Computed values

Q: What does EAM (force field) give for TaTiW2 in Pmmm (3 + 3 superlattice)?
A: The incompressibility is 234 GPa.

Q: What does DFT-LDA give for NbIrSi in F4̄3m?
A: The incompressibility is 226 GPa.